* the reaction CCHCC* → CHC* + C2* on Ir(100): RPBE//rev-vdW-DF2 activation barrier from the adsorbed reactant 1.49 eV